First-principles data

NiWAs2 (P63/mmc) was studied in DFT-HSE06, where its bulk modulus equals 180 GPa. Within DFT-r2SCAN, Ba2ZrTaO6 (Fm-3m) is found to have a bulk modulus of 177 GPa. MgInAsSe (R3m) was studied in DFT-PBEsol, where its bulk modulus equals 51 GPa. In2BP2As (Cm) was studied in MACE-MPA-0 (machine-learned potential), where its bulk modulus equals 68 GPa. BaPtO3 (Cmcm) was studied in DFT-r2SCAN, where its bulk modulus equals 154 GPa. Within DFT-PBEsol, KYS2 (R-3m) is found to have a bulk modulus of 47 GPa. NaMg5 (P6/mmm) was studied in SevenNet-l3i5 (machine-learned potential), where its bulk modulus equals 25 GPa. Within PET-OMat-S (machine-learned potential), BaLa2CdS5 (I4/mcm) is found to have a bulk modulus of 52 GPa. Y6CuAuAl4 (I4/mmm) was studied in DFT-PBEsol, where its bulk modulus equals 71 GPa. VCo2Ga (Fm-3m) was studied in DFT-PBEsol, where its bulk modulus equals 224 GPa. Within DFT-r2SCAN, V2Ir (I4/mmm) is found to have a bulk modulus of 262 GPa. Mg4PdHg2 (R-3m) (on the lattice of Mg4PdZn2) was studied in DFT-PBEsol, where its bulk modulus equals 92 GPa. RbTlSc2Te4 (P-6m2) was studied in DFT-PBEsol, where its bulk modulus equals 36 GPa. Within DFT-PBEsol, MnS (P63/mmc) (remark: not the ground state) is found to have a bulk modulus of 151 GPa. In the lab, MnS (Fm-3m) shows a bulk modulus of 72 GPa. Mg2TiVIr2Zn2 (P-4m2) was studied in DFT-PBEsol, where its bulk modulus equals 156 GPa. VGe2 (I4/mmm) was studied in DFT-r2SCAN, where its bulk modulus equals 144 GPa.